Computed values

## tetragonal CoPd4Al5(110) slab (P4/mmm, #123), film thickness 4.2 Å
HSE06 hybrid DFT results
remark: doubtful
electron work function: 4.73 eV

## HfPd2P2 (P-3m1), (11-20) surface, 3.9 Å film
HSE06 hybrid DFT results
electron work function: 4.86 eV

## triclinic SbAlTe3(001) slab (P-1, #2), film thickness 21.5 Å
SCAN+rVV10 results
electron work function: 4.41 eV

## TiRu2Ge, (110)-oriented film, about 8 Å thick, with tin in place of the outermost germanium
DFT (PBEsol) results
electron work function: 4.37 eV

## tetragonal HfTi3Pd2(110) slab (P4mm, #99), film thickness 8.8 Å
TM results
electron work function: 4.06 eV

## Cu3Ti-type Cu3Sn(001) slab, film thickness 14.3 Å
r2SCAN+SOC results
electron work function: 4.57 eV

## Ti3Bi (I4/mcm), (101) surface, 11.8 Å film
DFT (PBEsol) results
electron work function: 4.03 eV

## hexagonal Mg5Cu(10-10) slab (P-62m, #189), film thickness 13.8 Å
r2SCAN meta-GGA results
electron work function: 3.43 eV

## trigonal Co2PtTe6(11-20) slab (P-31m, #162), film thickness 13.4 Å
HSE03 results
electron work function: 5.32 eV

## orthorhombic TaV5W6(001) slab (Immm, #71), film thickness 13.0 Å
r2SCAN+SOC results
electron work function: 4.86 eV

## Pd2AgGa, (110)-oriented film, with a thickness of about 8 Å
r2SCAN meta-GGA results
electron work function: 4.62 eV

## cubic Li2PtAl(110) slab (F-43m, #216), film thickness 12.7 Å
DFT-LDA results
electron work function: 4.09 eV

## hexagonal Ag3Cu(11-20) slab (P-6m2, #187), film thickness 7.0 Å
r2SCAN+D4 results
remark: doubtful: the cells may differ in a second way, such as a distortion that only some of them made, so their differences needn't come from the stated change
electron work function: 4.27 eV

## TiTaSn, (001)-oriented film, about 7 Å thick, with aluminum in place of the outermost tin
HSE06 hybrid DFT results
electron work function: 4.69 eV

## CV2, (110)-oriented film, about 7 Å thick, with chromium in place of the outermost vanadium
TASK results
remark: doubtful
electron work function: 3.27 eV

## HfTi2O, (100) film, about 9 Å thick (on the ordered crystal's own axes), with Mo for the outermost Ti
HSEsol+SOC results
electron work function: 4.01 eV

## Mg2Ir3Sb, (10-10)-oriented film, thickness t ≈ 8 Å (ordered-cell indices), Cd substitution at the outermost Mg sites
DFT-LDA results
electron work function: 4.91 eV

## Y3Pt2AuZn3, (10-10) film, about 13 Å thick, with La for the outermost Y
rMGGAC results
electron work function: 2.59 eV

## tetragonal ScZrN2(110) slab (P4/mmm, #123), film thickness 4.5 Å
DFT-LDA results
electron work function: 2.53 eV

## Pt5Ag4 (I4/mmm), (100) surface, 8.5 Å film
r2SCAN+SOC results
electron work function: 4.72 eV

## CrRuIrGa, (110) film, about 10 Å thick, with Mo for the outermost Cr
HSE06 hybrid DFT results
electron work function: 4.94 eV

## tetragonal Co2NiCu2(110) slab (I4mm, #107), film thickness 3.5 Å
vdW-DF-cx results
electron work function: 4.56 eV

## rhombohedral HfTi6Sn4(10-11) slab (R-3m, #166), film thickness 9.5 Å
DFT (PBEsol) results
electron work function: 3.88 eV

## trigonal YbAl2Ge2(0001) slab (P-3m1, #164), film thickness 13.5 Å
DFT (PBEsol) results
electron work function: 4.20 eV